Simulation summary

formula	symmetry	system	method	remark	ΔH_f [eV/atom]
Al2SiTe	No. 122	-	PBEsol	-	-0.1
Ga8Ag6Pd2SrBa3	No. 42	-	r2SCAN	-	-0.4
Al5Ni2Ru3	No. 10	-	r2SCAN	-	-0.8
Sc10SbAs7Se2	Pm	-	LDA	doubtful: it includes the strain energy of another functional's geometry	-1.5
Pd2Cr2WMo3N2	No. 69	-	MACE-MPA-0 (machine-learned potential)	-	-0.2
NaPoSe2	No. 141	-	r2SCAN	-	-0.6
Cs2BrClF12	R-3	-	LDA	-	-1.9
MoV2O6	No. 136	-	r2SCAN	-	-2.4
H3CdSI3	No. 1	two-dimensional structure, 1L nanosheet	LDA	doubtful: it includes the strain energy of another functional's geometry	-0.5
Ni2PtMo	No. 139	-	PBEsol	-	-0.2
Li2Na2K3RbTe4	No. 42	-	WC	doubtful: it includes the strain energy of another functional's geometry	-1.0
Pb2MnZr6	No. 189	-	optPBE-vdW	-	-0.2